DFT results

According to DFT (r2SCAN), Fe3SSe2 [P4/nmm] (remark: doubtful: it includes the strain energy of another functional's geometry) has an E_form of -0.11 eV/atom. According to DFT (r2SCAN), Cr2Si [P-3m1] (remark: doubtful: it includes the strain energy of another functional's geometry) has an E_form of -0.10 eV/atom. According to DFT (PBEsol), GePdTa [P4/nmm] has an E_form of -0.24 eV/atom. According to PET-MAD-S 1.6 (machine-learned potential), Au5Ir5NaY [Cmm2] has an E_form of 0.00 eV/atom. At the DFT (PBEsol) level, Al2CaO6Zr [R32] shows an E_form of -3.16 eV/atom. At the DFT (PBEsol) level, PtCoSi2 [Pmn21] shows an E_form of -0.66 eV/atom. According to DFT (r2SCAN), HgLi2Pb [P63/mmc] has an E_form of -0.27 eV/atom. According to DFT (PBE), Ba2O6SnTi [P4/mmm] (started as Pmm2) has an E_form of -2.63 eV/atom. According to r²SCAN+D4+SOC, ordered In0.5Ga0.5S0.5Se0.5 [P-6m2] has an E_form of -0.72 eV/atom. According to DFT (r2SCAN), Hf3O8Sn [Immm] has an E_form of -3.27 eV/atom. According to SevenNet-0 (machine-learned potential), CuBO2 [P21/c] has an E_form of -1.59 eV/atom. According to r²SCAN+rVV10, GeS2Sb2Te2 [R3m] (remark: doubtful: it includes the strain energy of another functional's geometry) has an E_form of -0.13 eV/atom.